First-principles data

We ran linear response in r2SCAN on rhombohedral InMo$_{2}$Se$_{4}$ (R-3m) (spin-orbit: if heavy) and found that its electron-phonon coupling constant λ is 0.85.
When rhombohedral ZrNbC$_{2}$ (R-3m) (spin-orbit: if heavy) is calculated with linear response in r2SCAN, the electron-phonon coupling constant λ is 0.64.
When hexagonal ScTc$_{2}$ (P6$_{3}$/mmc) is calculated with linear response in r2SCAN, the electron-phonon coupling constant λ is 1.21.
When MgInSe2 (P4/mmm) is calculated with linear response in r2SCAN, the electron-phonon coupling constant λ is 0.68.